{"formula": "W2Si", "sg": "I4/mcm", "case": "Ga substituting for Si, 1 in 8", "xc": "HSE", "substitution energy [eV]": 1.3}